Calculated properties

According to r²SCAN+rVV10, an isolated slab with 3 metal-atom layers built from bulk antipolar Pbca ZrO₂ in the (100) orientation (indexed with a = 10.1 Å, b = 5.3 Å, c = 5.1 Å, no adsorbates) (remark: not checked against measurements; it may have no barrier to the lower form; only metastable) has a surface stress along the cell's 5.08 Å edge (positive if tensile) of -1.12 N/m, a surface stress perpendicular to the cell's 5.08 Å edge (positive if tensile) of -0.62 N/m and a magnitude of the shear surface stress along the cell's 5.08 Å edge of 0.46 N/m.